Calculated properties

At the GGA-PBEsol level, Cd5 S2 Se2 Te1 (No. 119) (at 2 GPa) shows a volume of 27.0 Å³ per atom.